Calculated properties

Calculations on CHCCHCHC on Ir(111) with RPBE//rev-vdW-DF2 (remark: the same calculation in rev-vdW-DF2 missed its lab check) yield a formation energy relative to CH₄(g) and H₂(g) of 6.29 eV. Calculations on wurtzite AlN containing 4.17 at.% lutetium relative to total cations (zero external stress, single Al₄₆Lu₂N₄₈ SQS cell, concerted ferroelectric switching via layered hexagonal geometry) with r2SCAN+rVV10 (remark: this method missed its lab check; real films switch at far lower fields) yield an E_c,int from the path's maximum slope, forward direction of 29.9 MV/cm and an E_c,int from the path's maximum slope, backward direction of 30.0 MV/cm. Calculations on the reaction Ti(NH2)CpCl2* → Ti(NH2)CpCl* + Cl* on N/Ti-terminated TiN(100) with RPBE//rev-vdW-DF2 yield a forward barrier E_a,fwd, referenced to the adsorbed reactant of 0.12 eV. Calculations on the model's only Hf atom bonded to four O and two Mo in the monoclinic HfO2(010) in a stack of monoclinic HfO2(010) between Mo(110) electrodes with PBEsol on r2SCAN geometries (remark: atoms' shifts narrowly missed their lab check; one small model of the interface; the shift's zero is unsure by a few tenths of an eV; the frozen core made Hf's shifts 21% too large in test molecules) yield an initial-state Hf 4f binding-energy shift (relative to the mean line 3 to 5.5 Å from the metal in the monoclinic HfO2(010)) of -0.42 eV. With transition-state theory on r2SCAN+rVV10, we obtain for the reaction AlMe3 → AlMe2* + Me* (AlMe3 = trimethylaluminium) at a full inhibitor layer of acetic acid (bound by AcOH → C2H3O2* + ½ H2; 7.6 per nm²), less one molecule per cell, on clean Ru(0001) surface (1.57 nm² supercell, gas pressure 10 Pa) (remark: not checked against measurements; from a constrained structure, not a true saddle; the top may be a constrained point on the way into the layer; with estimated vibrations) an activation energy of the reaction from the adsorbed state, from the local Arrhenius slope at 250 °C of 0.20 eV, a log10 A (s⁻¹), reaction from the adsorbed state, 250 °C of 13.1, a log10(k/s⁻¹) from the adsorbed state at 250 °C of 11.2, a log10 k_r (reverse reaction, k_r in s⁻¹) at 250 °C of 1.9 and a log10 of the gross forward rate per site in s⁻¹ at 250 °C, not corrected for the reverse reaction of 3.9. With LAK with a full core hole on r2SCAN geometries, we obtain for an O atom (neighbours Zn at 1.86 Å (which has 4 O), In at 2.06 Å (6 O), In at 2.09 Å (6 O)) in melt-quenched amorphous InGaZnO₄ (quench rate 3 K/ps) (defect-free, melt-quenched sample 1, broadened by 1 eV, energy scale aligned to the experimental peak of ZnO) (remark: such values missed their lab check; a learned potential made the glass) an O K-edge absorption onset at a cross section of 0.25 Mb of 531.61 eV, a normalized first moment of the O K-edge XAS spectrum over 528–548 eV of 538.68 eV, an O K-edge XANES peak energy (peak 1 of 4) of 533.5 eV, an E_peak (O K-edge XAS, 2nd of 4 peaks) of 539.6 eV, a hν at O K-edge XAS peak 3 of 4 of 542.7 eV and a 4th peak energy in O K-XANES (of 4 peaks) of 544.8 eV. Calculations on the aqueous cleavage of the Si-Si bond of Si(OH)F-Si on an edge of a ten-atom cage cut from silicon and capped with H, as on a (100) face (a cluster model of silicon) by F⁻ (3 further explicit waters, etchant at 1 mol/L, associative path) with PBE0-D3(BJ)/SMD//B3LYP-D4 (remark: this method missed its lab check) yield a free energy of the pre-reaction complex with respect to the isolated reactants at 25 °C of 12.4 kJ mol⁻¹, a G(first intermediate, adduct) − G(separated reactants) at 25 °C of 11.8 kJ mol⁻¹, a ΔG(separated reactants → Int2) at 25 °C, with the bond cleaved and a new substituent on the central atom of 22.7 kJ mol⁻¹, a G(TS3, H transfer) − G(isolated reactants) at 25 °C of 24.2 kJ mol⁻¹ and a ΔG_PC relative to isolated reactants (T = 25 °C) of -64.8 kJ mol⁻¹. Calculations on the reaction Ni(CH2CHCH2)2* + H* → Ni(CH2CHCH2)* + CH3CHCH2* on Si-terminated NiSi2(111) with RPBE//rev-vdW-DF2 (remark: the saddle is only one stage's, and another may be higher; DFT didn't follow the whole path) yield an E_a relative to separately adsorbed reactants of 0.54 eV. With ωB97M-V//ωB97X-D3(BJ), we obtain for the homogeneous gas reaction in which WO₂Cl₂ and Al(CH₃)₃ swap ligands to yield WO₂(CH₃)Cl and Al(CH₃)₂Cl (remark: not checked against measurements) an enthalpy change from reactants to products at 298 K of -57.6 kJ mol⁻¹, a molar Gibbs energy change on reaction at 100 °C and a pressure of 1 bar of -61.8 kJ mol⁻¹, a molar Gibbs energy change on reaction at 200 °C and a pressure of 1 bar of -63.3 kJ mol⁻¹, a molar Gibbs energy change on reaction at 300 °C and a pressure of 1 bar of -64.9 kJ mol⁻¹ and a molar Gibbs energy change on reaction at 400 °C and a pressure of 1 bar of -66.5 kJ mol⁻¹. With r2SCAN ΔSCF on HSE06 geometries, we obtain for an N atom (bonded to 1 Si at 1.89 Å and 3 Ga at 1.92 to 2.06 Å; 3.0 Å from the defect's centre; 0.3 Å into the GaN from the interface at the N face (000-1) of GaN) at interstitial H (charge +1; 2.5 Å into the GaN from the interface at the N face (000-1) of GaN) in a stack of SiO₂ on polar GaN surfaces (remark: atoms' shifts narrowly missed their lab check; one small model of the interface) a N 1s binding energy shift referenced to the average in the interior of defect-free GaN of 1.23 eV. Calculations on the surface reaction CCCCC_ads → CCC_ads + C2_ads on C54 TiSi₂(111), Si termination with rev-vdW-DF2 (remark: the surface itself rearranges; a much lower path may exist) yield a breaking C–C bond length in the transition state of 1.77 Å, a magnitude of the imaginary vibrational wavenumber at the saddle point, slab kept rigid of 241 cm^-1, a Q_ads^TS (Bader, net) of -4.88 e and a ZPVE correction to the forward barrier height of -0.09 eV. Calculations on the decomposition of chemisorbed or physisorbed SiCl₃F to surface-bound SiCl₂F and Cl on Co/Si-terminated CoSi(100) with harmonic transition-state theory on optB88-vdW//rev-vdW-DF2 (remark: the same calculation in rev-vdW-DF2 missed its lab check on barriers; DFT didn't follow the whole path) yield a log10 k_f(200 °C) in s⁻¹ of 8.4, a log10 k_f(300 °C) in s⁻¹ of 9.1, a log10 k_f(400 °C) in s⁻¹ of 9.5, a common logarithm of the rate constant of the back reaction in s⁻¹ per site, at 300 °C and unit coverages of -0.6 and a log10 of the reactive uptake coefficient per gas-surface collision at T = 300 °C of -1.9. With PBE0-D3(BJ)//ωB97X-D3(BJ), we obtain for the gas-phase dissociation AlH2(NH2) → AlH(NH2) + H (remark: not checked against measurements) a bond cleavage energy at 0 K of 3.44 eV. Calculations on Co on Hf's site in monoclinic HfO2 (P21/c) (charge +1, spin 1, about C1 symmetry, nucleus: Hf with 7 O at 2.03 to 2.24 Å, 3.11 Å from the atom with the most spin) with DD-PBE0 on HSE06 geometries (remark: a lower, rearranged state exists; the ground state is unsure) yield a Voronoi atomic spin population ρ of 0.001 electrons. Calculations on the gas-phase ligand exchange IrCl3 + Si2H6 → IrHCl2 + SiH3SiH2Cl with ωB97M-V//ωB97X-D3(BJ) (remark: not checked against measurements; strong spin-orbit coupling is left out) yield an enthalpy of activation at 298 K (triplet pathway, from separated reactants) of -88.0 kJ mol⁻¹. Calculations on the gas-phase reaction Al(CH3CH(CH2)CH3)2(CH2CHCH2) → Al(CH3CH(CH2)CH3)(CH2CHCH2) + CH3CH(CH2)CH3 with a collision-limit estimate on ωB97M-V//PBE0-D3(BJ) with Lindemann falloff (remark: not checked against measurements) yield a common logarithm of an upper bound to k in s⁻¹ at 300 °C, N₂ bath gas at 100 Pa of -9.0. With PBE0-D3(BJ)//ωB97X-D3(BJ), we obtain for the gas-phase ion-pair formation e⁻ + PCl2(NEtMe) → PCl2⁻ + NEtMe⁺ (rearranged) + e⁻ (remark: not checked against measurements) a thermodynamic threshold (T = 0 K) of 6.74 eV. Calculations on a Zn atom (bonded to 4 O; 3.42 Å from the defect) at interstitial H (charge -1; as H on metal; nearest metals Zn at 1.6 Å, Zn at 1.9 Å, Zn at 2.1 Å, Zn at 2.3 Å and Zn at 3.0 Å) in a-InGaZnO (In:Ga:Zn = 2:1:3) with r²SCAN (remark: such values missed their lab check; a learned potential made the glass; usually not the lowest form at this charge) yield a ⁶⁷Zn NMR quadrupolar coupling parameter C_Q of -15.4 MHz and a η (EFG) of 0.80. Calculations on V₂H (#141) (crystal structure from r2SCAN) with HSE06 + Boltzmann transport with a constant mean free path (remark: the same calculation in r2SCAN missed its lab check) yield a 295 K Hall concentration (unsigned, from the mean Hall coefficient) of 5.21 ×10²² cm⁻³ and a carrier Hall mobility normalised to a mean free path of 1 nm at 295 K of 1.51 cm² V⁻¹ s⁻¹. Calculations on the gas-phase reaction GeF4(NHMe2) → GeF4 + HNMe2 with a collision-limit estimate on r2SCAN-D4//PBE0-D3(BJ) (remark: not checked against measurements) yield a log10 of an upper bound on the high-pressure rate constant in s⁻¹ at 200 °C of 7.4, a log10 of an upper bound on the high-pressure rate constant in s⁻¹ at 300 °C of 9.3 and a log10 of an upper bound on the high-pressure rate constant in s⁻¹ at 400 °C of 10.6. With transition-state theory on rev-vdW-DF2//r2SCAN+rVV10, we obtain for the reaction HfCp(NMe2)3 → Hf(C5H5)(NMe2)2* + NMe2* (HfCp(NMe2)3 = (cyclopentadienyl)tris(dimethylamido)hafnium) at a full inhibitor layer of CF3COOH (bound by CF3COOH → C2O2F3* + ½ H2; 6.1 per nm²) on bare Cu(111) (1.48 nm² cell, gas at 10 Pa) (remark: not checked against measurements; a lower path may exist; from a constrained structure, not a true saddle; the adsorbed precursor is ionized, so this holds only at about one per cell; the final products' energy is unknown; the inhibitors move aside, over an unknown barrier; with estimated vibrations) a log10 of the net rate per site in s⁻¹ at 150 °C, ignoring competing reactions of -70.4, a log10 of the net rate per site in s⁻¹ at 250 °C, ignoring competing reactions of -58.0 and a log10 of the net rate per site in s⁻¹ at 350 °C, ignoring competing reactions of -49.6. Calculations on the reaction 6 AlH3(N(CH3)3)(g) + 1/2 [ScCl3]2(g) → Al3Sc(s) + 3 AlCl(g) + 6 N(CH3)3(g) + 9 H2(g) with optB88-vdW//rev-vdW-DF2 (remark: this method missed its lab check, putting depositions too far uphill) yield a ΔE_el for the reaction of 5.56 eV, a Gibbs free energy of reaction at 200 °C and 1 bar partial pressure of each gas of -1.72 eV, a Gibbs free energy of reaction at 300 °C and 1 bar partial pressure of each gas of -3.13 eV and a Gibbs free energy of reaction at 400 °C and 1 bar partial pressure of each gas of -4.54 eV. With transition-state theory on rev-vdW-DF2//r2SCAN+rVV10, we obtain for the reaction Ga(CH3)3(g) + NH2* → NH(Ga(CH3)2)* + CH4(g) (exchange with a surface group; the two bonds swap partners) at a surface Al atom on otherwise H-covered AlN(0001) (H on three top atoms in four, a neighbouring Al bears H, 1.00 nm² cell) (remark: not checked against measurements; a lower path may exist; the surface rearranged as it relaxed) a base-10 logarithm of the per-site rate (s⁻¹, per free site) of barrier crossing from the gas at 1 Torr and 1100 °C of -2.9, a base-10 logarithm of the per-site rate (s⁻¹, per free site) of barrier crossing from the gas at 1 Torr and 1350 °C of -2.3, a base-10 logarithm of the per-site rate (s⁻¹, per free site) of barrier crossing from the gas at 1 Torr and 1600 °C of -1.9 and a log10 of the rate constant in s⁻¹ from the adsorbed state at 1100 °C of 7.5. Calculations on interstitial H in amorphous In2O3 (180-atom sample no. 7, Fermi level at the conduction band minimum, against ½H2) with r²SCAN (remark: a learned potential made the glass; not checked against measurements) yield a formation energy at the most stable site in charge state -1 (hydride only at charge -1) of 1.37 eV. Calculations on an O atom (bonded to 1 In and 3 Zn; 3.51 Å from the defect) (the lower in coupling of 2 such) at an O vacancy (charge +2; the missing O was bonded to 2 In and 2 Zn; nearest metals Zn at 1.8 Å, Zn at 2.4 Å, In at 2.6 Å, Zn at 2.6 Å and In at 2.7 Å) in a-InZnO (In:Zn = 1:3) with LAK on r2SCAN geometries (remark: such values missed their lab check; a learned potential made the glass) yield a C_Q(¹⁷O) of -2.21 MHz. With r2SCAN+rVV10, we obtain for an adsorbed gold cluster of 5 atoms on single-layer WS₂ (not reacted with the substrate) (remark: this method missed its lab check; the flat form isn't level) an energy of the heaped or upright form less the flat-lying form of -0.30 eV. Calculations on an O atom (bonded to 1 Ga and 3 Zn; 3.38 Å from the defect) at interstitial H (charge +1; as a hydroxyl; nearest metals Zn at 2.2 Å, Zn at 2.4 Å, Zn at 2.4 Å, Ga at 2.6 Å and Zn at 2.8 Å) in a-InGaZnO (In:Ga:Zn = 1:3:6) with r²SCAN (remark: not checked against measurements; a learned potential made the glass; includes a lasting rearrangement of the glass; without the cell's charged background, about 0.2 eV higher per unit of positive charge; with the core hole its sign may differ) yield an initial-state O 1s binding energy relative to the average for oxygen in the defect-free film of 0.45 eV and an initial-state O 1s core-level binding energy shift relative to the same atom in the defect-free structure of 0.09 eV. With ωB97X-D3(BJ), we obtain for gaseous InCl(OH) (name: chloro(hydroxo)indium) a ZPE of 0.370 eV. With rev-vdW-DF2, we obtain for solid Sc(hfac)3 (P-3 molecular solid, 6 f.u. in each primitive cell, hypothetical packing borrowed from the analogous molybdenum compound) (remark: this method missed its lab check on differences between like compounds) a zero-point energy contribution to the sublimation enthalpy of -4.1 kJ mol⁻¹. With ωB97M-V/SMD//B3LYP-D4, we obtain for Ge–O bond cleavage in Ge(OH)₃-OGe(OH)₃ (a cluster model of GeO₂) by NH₃ in aqueous solution (1 M etchant, 3 more waters treated explicitly, associative channel) (remark: this method missed its lab check) a gas-phase electronic contribution to ΔG‡ at 25 °C of -75.1 kJ mol⁻¹, a continuum solvation component of the Gibbs free energy barrier at 25 °C of 46.8 kJ mol⁻¹, a zero-point energy contribution to the Gibbs free energy of activation at 25 °C of 14.5 kJ mol⁻¹, a thermal enthalpy contribution to the Gibbs free energy of activation at 25 °C of -11.1 kJ mol⁻¹ and an activation entropy term −TΔS‡ at 25 °C of 81.2 kJ mol⁻¹. With vdW-DF2, we obtain for pyridine adsorbed on Mo(110), with half a layer of O in threefold hollows (2×1) (molecularly adsorbed at 0.89 per nm²) (remark: not checked against measurements) an energy of adsorption, negative when adsorption is favorable of -0.83 eV. Calculations on a two-atom system of uncharged V and Pd in free space (pair energy minus the sum of the isolated-atom energies, lowest state found) with scalar-relativistic r2SCAN (remark: not checked against measurements; r2SCAN's free V atom has a configuration that isn't the lowest in CCSD(T)) yield an interatomic potential at 0.9 Å of 184.9 eV, an interatomic potential at 1 Å of 112.6 eV, an interatomic potential at 1.1 Å of 68.61 eV, an interatomic potential at 1.2 Å of 41.30 eV, an interatomic potential at 1.3 Å of 24.14 eV and an interatomic potential at 1.4 Å of 13.59 eV.